First-principles data

formula  system  method  bilayer E_bind per unit area [J/m2]
AlGaSSe  2D slab, two layers, parallel, Se over S  rVV10  0.205
SeTe2  2D slab, two layers, turned 180°, Te over Te  PET-OMat-S+D3(BJ) (machine-learned potential)  0.411
ordered InSe0.5S0.5  2D slab, two layers, parallel, S over In  rev-vdW-DF2  0.250
PbSeTeZn  2D slab, two layers, turned 180°, Se over a hollow  rVV10  0.343